monoclinic MgZnSi2N4 (Pc), +5.4% shear strain between [010] and [001]; GGA-PBE; strain energy per atom: 10.81 meV atom⁻¹; shearing stress: 5.987 GPa
monoclinic ordered In0.5Al0.5N (Cm), +1.6% biaxial strain in the (001) plane; MACE-MPA-0 (machine-learned potential); strain energy per atom: 4.763 meV atom⁻¹; average in-plane normal stress (+ tensile, − compressive): 3.558 GPa
Ga4Se3S (R3m), -0.8% biaxial strain in the (0001) plane; PET-OMat-S+D3(BJ) (machine-learned potential); strain energy per atom: 1.141 meV atom⁻¹; average in-plane normal stress (+ tensile, − compressive): -0.998 GPa
monoclinic Fe2Co2Pd3Ni (P2/m), +1.6% biaxial strain in the (001) plane; PET-OMat-S (machine-learned potential); strain energy per atom: 6.785 meV atom⁻¹; average in-plane normal stress (+ tensile, − compressive): 5.079 GPa
cubic ordered Al0.75Sc0.25N (P-43m), -1.6% uniaxial strain along [110]; GGA-PBE; strain energy per atom: 2.194 meV atom⁻¹; stress along the uniaxial loading direction (positive for tension): -3.730 GPa
cubic LaAlO3 (Pm-3m), -2% biaxial strain in the (111) plane; PET-OMAD-S (machine-learned potential); strain energy per atom: 12.39 meV atom⁻¹; average in-plane normal stress (+ tensile, − compressive): -9.528 GPa
trigonal InAlPAs (P3m1), -1% biaxial strain in the (0001) plane; GGA-PBEsol; strain energy per atom: 2.309 meV atom⁻¹; average in-plane normal stress (+ tensile, − compressive): -1.542 GPa
MgTiCo6C2 (P4/mmm), +1% uniaxial strain along [100]; r²SCAN; strain energy per atom: 1.160 meV atom⁻¹; stress along the uniaxial loading direction (positive for tension): 3.564 GPa
GdCuSb2 (P4/nmm), -0.5% biaxial strain in the (100) plane; CHGNet 0.3.0 (machine-learned potential); strain energy per atom: 0.214 meV atom⁻¹; average in-plane normal stress (+ tensile, − compressive): -0.310 GPa
ordered W0.5Mo0.5Te2, ultrathin sheet, +2% biaxial strain in its plane; PET-OMat-S (machine-learned potential); strain energy per atom: 8.495 meV atom⁻¹; mean normal membrane stress (tension positive): 1.750 N/m
rhombohedral ordered Sn0.2Si0.8C (R3m), +2.4% biaxial strain in the (10-10) plane; GFN1-xTB (tight binding); strain energy per atom: 17.48 meV atom⁻¹; average in-plane normal stress (+ tensile, − compressive): 9.677 GPa
tetragonal Ba3ZrTi2O9 (P4mm), +2.4% uniaxial strain along [100], other dimensions held; rigid-ion Morse (force field) (remark: doubtful); strain energy per atom: 6.325 meV atom⁻¹; stress along the uniaxial loading direction (positive for tension): 5.955 GPa